Simulation summary

DFT-LDA gives SnHgZr2 [P4/mmm, tetragonal] (remark: doubtful: it includes the strain energy of another functional's geometry) a formation energy of -0.48 eV per atom.

DFT-LDA gives NaC [Immm, orthorhombic] a formation energy of 0.36 eV per atom. When Na2C2 (I41/acd) is measured, the formation enthalpy is 4.1 kcal/mol, or 0.0444 eV/atom.

DFT (r2SCAN) predicts that ordered Mg0.25Zn0.75Se0.75Te0.25 [Amm2, orthorhombic] has a formation energy of -0.92 eV per atom.

PET-OMat-S (machine-learned potential) predicts that Sn4S2SeTe [R3m] has a formation energy of -0.38 eV per atom.